## 1T-NiTe2 (10-10) surface, 6.7 Å film
GGA-PBE results
surface energy: 0.4 J/m2

## rutile-type SiO2 (110) surface, 11.9 Å film
PBE+D3(BJ) results
remark: doubtful: it includes the strain energy of another functional's geometry
surface energy: 1.5 J/m2
observed: SiO2 (phase not stated): mean surface energy = 0.3 J/m²